Computed values

Crystal	Functional	Length of the reacting Ta–Cl bond in the first reactant [Å]	Mayer bond order (MBO) of the reactive Ta–Cl bond in the first reactant	Hirshfeld charge q_Ta in reactant 1 [e]	Ga–C bond length (reacting bond, second reactant) [Å]	Mayer bond order of the second reactant's reacting gallium–carbon bond	Gallium partial charge in reactant 2 (Hirshfeld scheme) [e]
exchange reaction TaCl₅(g) + Ga(CH₃)₃(g) → Ta(CH₃)Cl₄(g) + Ga(CH₃)₂Cl(g)	ωB97X-D3(BJ)	2.27	1.22	0.61	1.97	1.03	0.52